DFT results

We ran r²SCAN on tetragonal Au1 Pd2 Zr1 [I4/mmm, no. 139] and found that its abs(CQ) for Pd is 26.4 MHz and its highest-frequency Pd NQR line is 7.92 MHz.

When tetragonal Au2 La2 Sb1 [P4/mbm, no. 127] is calculated with r2SCAN+rVV10, the abs(CQ) for Sb is 356 MHz and the highest-frequency Sb NQR line is 107 MHz.

When Ti2NbNi2 [P4/mbm] is calculated with r²SCAN, the abs(CQ) for Nb is 76.9 MHz, the highest-frequency Nb NQR line is 12.8 MHz, the nickel electric field gradient (Vzz) is 3.63 ×10²¹ V/m², the Ni-site field-gradient asymmetry parameter is 0.32, the abs(CQ) for Ni is 14.2 MHz and the highest-frequency Ni NQR line is 7.24 MHz.

When YPdPtIn [P-6m2] is calculated with r²SCAN, the abs(CQ) for In is 323 MHz and the highest-frequency In NQR line is 53.9 MHz.

When monoclinic Au1 Bi1 La1 [C2/m, no. 12] is calculated with r2SCAN+rVV10, the abs(CQ) for Bi is 236 MHz and the highest-frequency Bi NQR line is 36.5 MHz.

We ran r²SCAN on Ca2Pt5InAl2 [P4/mbm] and found that its abs(CQ) for In is 44.1 MHz, its highest-frequency In NQR line is 7.35 MHz, its aluminum electric field gradient (Vzz) is -1.98 ×10²¹ V/m², its Al-site field-gradient asymmetry parameter is 0.05, its abs(CQ) for Al is 7.01 MHz and its highest-frequency Al NQR line is 2.10 MHz.

When tetragonal Al1 O6 Sr2 W1 [I4/mmm, no. 139] is calculated with r2SCAN+U, the abs(CQ) for Al is 1.71 MHz, the highest-frequency Al NQR line is 0.514 MHz, the tungsten electric field gradient (Vzz) is 7.59 ×10²¹ V/m² and the W-site field-gradient asymmetry parameter is 0.00.

When K3Sc3UTe8 [R-3m] is calculated with r2SCAN+rVV10, the abs(CQ) for Sc is 2.48 MHz and the highest-frequency Sc NQR line is 0.531 MHz.

We ran r²SCAN on orthorhombic Ga4 Mg1 Pt2 Sr1 [Amm2, no. 38] and found that its abs(CQ) for Mg is 8.25 MHz and its highest-frequency Mg NQR line is 2.19 MHz.

We ran r²SCAN on tetragonal Co4 Ta1 Zn3 [I4/mmm, no. 139] and found that its abs(CQ) for Co is 8.03 MHz and its highest-frequency Co NQR line is 1.59 MHz.

We ran r²SCAN on hexagonal molybdenum digermanide [P6_222, no. 180] and found that its abs(CQ) for Ge is 28.8 MHz and its highest-frequency Ge NQR line is 4.50 MHz.

When hexagonal Ga1 Rh1 V1 [P-62m, no. 189] is calculated with r²SCAN, the abs(CQ) for Ga is 34.0 MHz and the highest-frequency Ga NQR line is 17.0 MHz.

We ran r²SCAN on orthorhombic Ca1 Ga1 Ir1 Zn1 [Amm2, no. 38] and found that its abs(CQ) for Ga is 28.0 MHz and its highest-frequency Ga NQR line is 14.7 MHz.

When monoclinic I6 In1 Na2 Tl3 [C2/m, no. 12] is calculated with r2SCAN+rVV10, the abs(CQ) for In is 33.3 MHz and the highest-frequency In NQR line is 5.50 MHz.

We ran r²SCAN on rhombohedral Ge4 Sc1 Ti6 [R-3m, no. 166] and found that its abs(CQ) for Ti is 22.6 MHz and its highest-frequency Ti NQR line is 4.77 MHz.

When trigonal As2 Ca1 La1 Pt2 [P-3m1, no. 164] is calculated with r²SCAN, the abs(CQ) for La is 6.89 MHz, the highest-frequency La NQR line is 1.48 MHz, the arsenic electric field gradient (Vzz) is -12.3 ×10²¹ V/m², the As-site field-gradient asymmetry parameter is 0.00, the abs(CQ) for As is 92.1 MHz and the highest-frequency As NQR line is 46.1 MHz.

We ran r2SCAN+rVV10 on orthorhombic Cl4 Li1 Na1 Tl2 [Imma, no. 74] and found that its abs(CQ) for Li is 0.047 MHz and its highest-frequency Li NQR line is 0.024 MHz.

When tetragonal In3 La1 Mg1 [I-4m2, no. 119] is calculated with r²SCAN, the abs(CQ) for Mg is 4.99 MHz and the highest-frequency Mg NQR line is 1.50 MHz.

We ran r²SCAN on Ca2Pd3Ga4 [Fmmm] and found that its abs(CQ) for Ga is 29.7 MHz and its highest-frequency Ga NQR line is 15.0 MHz.

When monoclinic Mn1 S4 Sb2 [C2/m, no. 12] is calculated with r2SCAN+rVV10, the abs(CQ) for Sb is 272 MHz and the highest-frequency Sb NQR line is 81.3 MHz.

We ran r²SCAN on monoclinic In1 Na2 S4 Ti1 [P2/m, no. 10] and found that its abs(CQ) for Ti is 46.4 MHz and its highest-frequency Ti NQR line is 9.94 MHz.

We ran r²SCAN on LiSr2PtN2 [Pmmm] and found that its abs(CQ) for Sr is 63.9 MHz and its highest-frequency Sr NQR line is 10.6 MHz.

We ran r2SCAN+U on tetragonal Bi1 Ir1 Mn1 O6 [P4_2nm, no. 102] and found that its abs(CQ) for Mn is 11.5 MHz and its highest-frequency Mn NQR line is 3.18 MHz.

When tetragonal Ge1 La1 Mg2 Sn1 [I4mm, no. 107] is calculated with r²SCAN, the abs(CQ) for Ge is 46.9 MHz and the highest-frequency Ge NQR line is 7.82 MHz.

When rhombohedral Cl8 Mg3 Sr1 [R-3m, no. 166] is calculated with r2SCAN+rVV10, the abs(CQ) for Mg is 1.46 MHz and the highest-frequency Mg NQR line is 0.436 MHz.

We ran r2SCAN+U on tetragonal Cr1 Ge1 O6 Ru1 [P4_2nm, no. 102] and found that its abs(CQ) for Ge is 12.5 MHz, its highest-frequency Ge NQR line is 2.03 MHz, its ruthenium electric field gradient (Vzz) is 2.97 ×10²¹ V/m², its Ru-site field-gradient asymmetry parameter is 0.87, its abs(CQ) for Ru is 33.0 MHz and its highest-frequency Ru NQR line is 8.92 MHz.

We ran r²SCAN on tetragonal Ca2 Mg1 Pd4 Si3 [P-4m2, no. 115] and found that its abs(CQ) for Mg is 3.37 MHz and its highest-frequency Mg NQR line is 1.01 MHz.

We ran r²SCAN on monoclinic O6 Rb1 Sb1 Ti2 [C2/c, no. 15] and found that its abs(CQ) for Ti is 24.7 MHz, its highest-frequency Ti NQR line is 5.23 MHz, its antimony electric field gradient (Vzz) is -33.6 ×10²¹ V/m², its Sb-site field-gradient asymmetry parameter is 0.16, its abs(CQ) for Sb is 441 MHz and its highest-frequency Sb NQR line is 132 MHz.

When tetragonal As2 Ba1 Cu1 Mn1 [I-4m2, no. 119] is calculated with r²SCAN, the abs(CQ) for Mn is 16.3 MHz, the highest-frequency Mn NQR line is 4.88 MHz, the copper electric field gradient (Vzz) is 1.29 ×10²¹ V/m², the Cu-site field-gradient asymmetry parameter is 0.00, the abs(CQ) for Cu is 6.86 MHz and the highest-frequency Cu NQR line is 3.43 MHz.

When DyAsO4 [I41/amd] is calculated with r²SCAN, the abs(CQ) for O is 7.86 MHz and the highest-frequency O NQR line is 2.35 MHz.

When VPdCu [P4/nmm] is calculated with r²SCAN, the abs(CQ) for Pd is 119 MHz, the highest-frequency Pd NQR line is 35.8 MHz and the copper electric field gradient (Vzz) is -0.03 ×10²¹ V/m².

When orthorhombic Ca1 Ce1 Cu1 Se3 [Cmcm, no. 63] is calculated with r2SCAN+rVV10, the abs(CQ) for Cu is 5.30 MHz and the highest-frequency Cu NQR line is 2.87 MHz.